DFT results

Formula; Symmetry; Case; Method; Remark; Isotropic ¹⁷O HFCC [MHz]; Anisotropic part b of the ¹⁷O hyperfine interaction (A∥ = a_iso + 2b) [MHz]
monoclinic ZrO2; P2_1/c; Sr_Zr–Ta_Zr complex, charge -2, spin 1/2, about C1 symmetry, nucleus: O with 1 Zr at 1.99 Å, 1 Ta at 2.00 Å and 1 Sr at 2.44 Å, 2.0 Å from the atom with the most spin; r²SCAN on HSE06 geometries; in a test radical the isotropic part was over 25% off the all-electron value; 2.99; -1.60